crystal, symmetry, functional, remark, hole conductivity effective mass (directional harmonic mean) [m_e]
ordered Cs1.5Na1.5Sb, "P3m1, trigonal", GGA-PBEsol, doubtful: the gap is so narrow that the bands may be inverted, 2.494